DFT results

| Crystal | Space group | Theory | Remark | ΔE_mix vs. C2/m As2Te3 and C2/m As2S3 [meV atom⁻¹] |
|---|---|---|---|---|
| As4Te3S3 | Cm | vdW-DF-C09 | doubtful: it includes the strain energy of another functional's geometry | 16.88 |